Simulation summary

According to PET-OMAD-S (machine-learned potential), monoclinic C2 Ge1 Si2 Sn1 (Cm, #8) has a mean atomic volume of 15.1 Å³ per atom.
According to PBE, trigonal Cd1 Mn1 Te2 (P312, #149) (remark: not the ground state) has a mean atomic volume of 26.9 Å³ per atom.